Computed values

We ran GGA-PBE on a two-dimensional crystal of TiZr<sub>2</sub>S<sub>4</sub>Se<sub>2</sub> and found that its conduction band minimum below the vacuum level is 5.4 eV.
We ran r²SCAN on a two-dimensional crystal of tin oxide SnO (uniaxially strained by +4.8% along a shortest lattice vector, transverse dimensions unchanged) and found that its conduction band minimum below the vacuum level is 2.4 eV.
When a two-dimensional crystal of CdGeI<sub>6</sub> (both in-plane lattice constants changed by +0.8%) is calculated with GGA-PBEsol, the conduction band minimum below the vacuum level is 5.7 eV.
We ran HSE03 on a two-dimensional crystal of Sc<sub>2</sub>Se<sub>2</sub>Te (both in-plane lattice constants changed by -0.75%) (remark: doubtful) and found that its conduction band minimum below the vacuum level is 4.7 eV.
We ran HSE on a two-dimensional crystal of ordered Hf<sub>0.5</sub>Ti<sub>0.5</sub>S<sub>3</sub> (both in-plane lattice constants changed by +1%) (remark: doubtful) and found that its conduction band minimum below the vacuum level is 4.8 eV.
We ran rSCAN on a sheet of BiSbSeTe2 (+2% biaxial strain in its plane) (remark: doubtful) and found that its conduction band minimum below the vacuum level is 4.9 eV.
We ran GGA-PBE on a two-dimensional crystal of tungsten sulfide WS<sub>2</sub> (same cell size and shape as WSe<sub>2</sub>) and found that its conduction band minimum below the vacuum level is 4.6 eV.
When a two-dimensional crystal of Ge<sub>2</sub>Bi<sub>3</sub>SbTe<sub>8</sub> (both in-plane lattice constants changed by +1.5%) is calculated with GGA-PBE, the conduction band minimum below the vacuum level is 4.4 eV.
When a sheet of In4TeSe2S is calculated with WC (remark: doubtful), the conduction band minimum below the vacuum level is 4.4 eV.
When a sheet of BiSbSe2Te (+1% biaxial strain in its plane) is calculated with GGA-PBEsol, the conduction band minimum below the vacuum level is 4.9 eV.
We ran revPBE on a two-dimensional crystal of SnSb<sub>2</sub>S<sub>2</sub>Te<sub>2</sub> (both in-plane lattice constants changed by +0.5%) (remark: doubtful) and found that its conduction band minimum below the vacuum level is 4.2 eV.
When a two-dimensional crystal of GeO is calculated with GGA-PBE, the conduction band minimum below the vacuum level is 3.1 eV.
We ran GGA-PBEsol on a two-dimensional crystal of Mg<sub>2</sub>Br<sub>3</sub>F (remark: doubtful) and found that its conduction band minimum below the vacuum level is 3.9 eV.
When a sheet of Al2TeSe (-1% biaxial strain in its plane) is calculated with PBE0@PBE (remark: doubtful), the conduction band minimum below the vacuum level is 3.2 eV.
We ran GGA-PBEsol on a two-dimensional crystal of P<sub>2</sub>SeS<sub>2</sub> (same cell size and shape as As<sub>2</sub>SeS<sub>2</sub>) and found that its conduction band minimum below the vacuum level is 3.9 eV.
When a two-dimensional crystal of GeSb<sub>2</sub>S<sub>4</sub> is calculated with PW91 (remark: doubtful), the conduction band minimum below the vacuum level is 5.1 eV.
When a two-dimensional crystal of SnPbSSe is calculated with PW91 (remark: doubtful), the conduction band minimum below the vacuum level is 3.4 eV.
We ran r²SCAN on a sheet of SnSe (-1% biaxial strain in its plane) (remark: doubtful: it relaxed to a cell whose proportions differ from the given one's by over 8%) and found that its conduction band minimum below the vacuum level is 3.3 eV.
When a two-dimensional crystal of barium lead tin fluoride BaPbSn<sub>2</sub>F<sub>8</sub> (both in-plane lattice constants changed by +1.5%) is calculated with GGA-PBE, the conduction band minimum below the vacuum level is 1.7 eV.
When a two-dimensional crystal of BP is calculated with GGA-PBEsol, the conduction band minimum below the vacuum level is 4.3 eV.
When a two-dimensional crystal of GeSe (both in-plane lattice constants changed by +0.5%) is calculated with DFT-LDA (remark: doubtful), the conduction band minimum below the vacuum level is 3.7 eV.
When a two-dimensional crystal of ordered Hf<sub>0.75</sub>Ti<sub>0.25</sub>S<sub>2</sub> is calculated with r²SCAN, the conduction band minimum below the vacuum level is 5.6 eV.
We ran GGA-PBEsol on a two-dimensional crystal of zirconium tin sulfide ZrSnS<sub>4</sub> (both in-plane lattice constants changed by -1%) and found that its conduction band minimum below the vacuum level is 6.4 eV.
We ran r2SCAN+D3(BJ) on a two-dimensional crystal of ScInSe<sub>2</sub>Te (remark: doubtful) and found that its conduction band minimum below the vacuum level is 4.7 eV.